With r²SCAN, we obtain for Pb3BiNiNb3O13 (Cc, monoclinic) a heat of formation of -2.1 eV per atom.

With ensemble Monte Carlo (on r2SCAN's valleys corrected by HSE06, with an input set by hand), we obtain for AgInSnSe4 (I-4, tetragonal) (bands: hse06, direction: fastest, kelvin: 300, field: 100, length: 50, deformation: 0.65) (remark: with an input chosen by hand) a maximum of the electron velocity–field curve of 1.28 10⁷ cm/s, an electric field to reach 90% of the maximum electron drift velocity of 18 kV/cm, an electric field at peak electron drift velocity of 23 kV/cm, an electron drift velocity reduction from E_peak to 2E_peak of 30 %, an electron vd (100 kV/cm) of 0.61 10⁷ cm/s and a mean electron energy ⟨E⟩ (F = 100 kV/cm) of 0.586 eV.

With r2SCAN+rVV10, we obtain for Tl3AsTe3 (P213, cubic) a magnetization M of 0.0 μB per atom.

Calculations on Zr3AlC (Cmcm, orthorhombic) with r2SCAN with the coupling to phonons yield an electronic heat capacity coefficient calculated with r2SCAN, after any correction for spin-orbit interaction of 10.62 mJ/(mol K²).

With r2SCAN+U, we obtain for MnZr(BO3)2 (R-3, rhombohedral) a bulk modulus B0 of 146 GPa.

Calculations on α-Cu3V2O8 (P-1, triclinic) with r2SCAN+U yield a maximum on-site magnetic moment of 0.72 μ_B, a saturation magnetization of 0.00 T and a min(E_non-FM) − EFM of -5 meV per magnetic atom.

Calculations on Ba3Zn7O10 (Cmc21, orthorhombic) with a fit to the RPA's screening (on r2SCAN's bands) yield a screening parameter μ of 1.37 Å⁻¹.

With strained cells' levels (r2SCAN, without spin-orbit coupling), we obtain for ScInSe2 (R-3m, rhombohedral) (temperature: 600, bands: hse06, carriers: holes, doping: 19) a hole deformation potential of 4.1 eV.

With Boltzmann transport at a constant relaxation time (r2SCAN's bands fitted to HSE06's, without spin-orbit coupling), we obtain for LiCuTe (I-4c2) (temperature: 600, bands: hse06, doping: 21) a thermoelectric power for 10²¹ holes/cm³ at 600 K assuming a constant relaxation time of 94 uV/K, an inertial (conductivity) effective mass at 10²¹ holes/cm³ and 600 K of 0.58 m₀, a Nv*K* at 600 K for a hole density of 10²¹ cm⁻³ of 4.9, a maximum p-type power factor at 600 K (τ = 10 fs) of 47.7 μW/(cm K²), a best-axis power factor S²σ at optimal hole doping at 600 K for a relaxation time of 10 fs of 51.1 μW/(cm K²) and a peak σS² along the most favourable axis relative to σS² along the least favourable axis at equal p-type doping (600 K) of 1.1.

Calculations on AgScSe2 (R3m) with HSE06 yield a theoretical direct band gap of 2.44 eV.

With r2SCAN+rVV10, we obtain for LiMg6Ga2AlTe9 (Cm, monoclinic) a magnetization M of 0.0 μB per atom.

With r2SCAN+rVV10, we obtain for Zn6(BF4)2As3F (P31m, trigonal) a magnetization M of 0.0 μB per atom.

Calculations on Cu2ZnGeTe4 (Pc, monoclinic) with HSE06 yield a theoretical direct band gap of 0.97 eV, a crystallographic density Dx of 5.84 g/cm³ and an energy relative to competing phases of 5 meV per atom. In experiments on Cu2ZnGeTe4 (stannite, I-42m), the density is 6.067 g/cm³ (300 K, X-ray).

With r²SCAN, we obtain for CuBe2GaTe4 (I-4) (temperature: 300) a lattice thermal conductivity along the most conductive direction at room temperature (BTE, r2SCAN) of 18.18 W/mK, an isotopically pure average lattice thermal conductivity at room temperature (r2SCAN, BTE) of 18.56 W/mK, a r2SCAN BTE 4ph share of heat-carrying phonon scattering at room temperature of 8.9 %, a Λ50 at room temperature (phonon BTE, r2SCAN) of 224.7 nm, an a-axis lattice thermal conductivity at room temperature (r2SCAN, phonon BTE) of 18.18 W/mK and a κL along b at room temperature (r2SCAN, phonon BTE) of 18.18 W/mK.

Calculations on As2Te2Se (P21/c, monoclinic) with r2SCAN+rVV10 yield a magnetization M of 0.0 μB per atom.

With r2SCAN+U, we obtain for CrVO2ClF (I4/m, tetragonal) a theoretical band gap of 1.1 eV.